Calculations on a silicon-on-aluminum substitution complexed with a silicon-on-aluminum substitution in AlN (charge 0, C1 but nearly Cs symmetry, local vibrational mode: the 2nd highest of 2, mostly of atoms other than the defect's Si and Si, in a phonon gap) with r2SCAN (remark: its lab check passed, but had no case like this) yield an isotopic shift of the harmonic frequency on replacing both ²⁸Si atoms of the defect with ³⁰Si of -0.9 cm-1.
With r2SCAN, we obtain for a substitutional magnesium atom complexed with hydrogen at an interstitial site in cubic diamond (C) (charge -1, Cs symmetry, local vibrational mode: the highest of 4, mainly a stretch of C-H) (remark: may depend on the cell's size and k-points; rough, as the stretch pulls hard on its neighbours) a change in harmonic wavenumber upon deuteration at the defect's H site of -1064.9 cm-1, a H/D wavenumber ratio in the harmonic approximation on deuteration of the defect of 1.376 and a Δν_harm (¹²C→¹³C, one C at 1.03 Å from defect H) of -7.6 cm-1.
With r2SCAN, we obtain for a lithium-on-gallium substitution complexed with a magnesium-on-gallium substitution in GaN (charge -1, C1 but nearly Cs symmetry, local vibrational mode: the 5th highest of 5, in a phonon gap) (remark: its lab check passed, but had no case like this; a nearby empty level may soften the modes too much) a harmonic frequency shift on replacing the defect's ⁷Li with ⁶Li of 12.9 cm-1.
With r2SCAN, we obtain for interstitial O next to interstitial O in HfO2 in Pca21 (charge +2, at a 3-fold site of O, C1 symmetry, local vibrational mode: the 3rd highest of 3, mainly a stretch of O-O) (remark: its lab check passed, but had no case like this) a harmonic ν̃(¹⁸O) − ν̃(¹⁶O) with a nearby O and the O with the shortest nearest-neighbour distance of the defect's 3 both substituted of -22.7 cm-1 and an isotopic shift in harmonic frequency on substituting ¹⁸O for ¹⁶O at a site 1.48 Å from the defect's O of -22.5 cm-1.
Calculations on hydrogen at an interstitial site in cuprite Cu2O (charge +1, Cs symmetry, local vibrational mode: the 2nd highest of 6 found about its light atoms, a bend or wag of H across its bond to O) with r2SCAN (remark: the structure may be metastable in r2SCAN) yield a ¹⁶O → ¹⁸O isotope shift of the harmonic frequency for an O atom 0.98 Å from the defect H atom of -3.0 cm-1.
Calculations on N on P's site next to O on P's site in zinc-blende GaP in F-43m (charge -1, C1 symmetry, local vibrational mode: the highest of 5) with r2SCAN (remark: the cell may be too small) yield an isotopic shift in harmonic frequency when the defect's ¹⁶O is replaced by ¹⁸O of -0.7 cm-1 and a ν_harm(¹⁵N) − ν_harm(¹⁴N) for isotopic substitution of the defect N of -18.2 cm-1.
Calculations on an oxygen-on-arsenic substitution in AlAs (charge -1, Cs symmetry, local vibrational mode: the 4th highest of 8, in a phonon gap) with r2SCAN (remark: its lab check passed, but had no case like this) yield an isotopic shift in harmonic frequency when the defect's ¹⁶O is replaced by ¹⁸O of -2.7 cm-1.
Calculations on a silicon-on-aluminum substitution complexed with a silicon-on-aluminum substitution in theta-Al2O3 (charge -2, Cs symmetry, local vibrational mode: the only one, mainly a stretch of O-Si) with r2SCAN (remark: its lab check passed, but had no case like this; may lie within the host's longitudinal optical band) yield an isotopic shift of the harmonic frequency on replacing both ²⁸Si atoms of the defect with ³⁰Si of -5.5 cm-1 and a ¹⁶O → ¹⁸O isotope shift of the harmonic frequency for an O atom 1.63 Å from the defect Si atom of -24.9 cm-1.